DFT results

| formula | case | functional | remark | result |
|---|---|---|---|---|
| Ge solute at the fcc Rh Σ5 (001) twist grain boundary | one impurity atom per 0.72 nm² | r²SCAN | not checked against measurements | FS segregation energy with the solute staying at the site exposed by cleavage, substitutional site in bulk Rh as zero (negative = bound) -0.99 eV |
| Mg at the Rh(111)/α-quartz SiO2(0001) coincidence interface with O-terminated SiO2 | A = 0.81 nm² per solute, coincidence lattice of 13:4 surface meshes, azimuthal rotation 13.9°, SiO2 strained by -1.5% and -1.5% | r²SCAN | not checked against measurements; an idealized interface, with no sites tried inside the SiO2; a lower, rearranged form isn't counted; the host has moments that may be an artifact; the fracture surfaces are metastable; the bare oxygen-rich face may have a lower form | free-surface segregation energy of a substitutional solute in rhodium, segregated to the Rh fracture surface (negative if bound) -0.71 eV |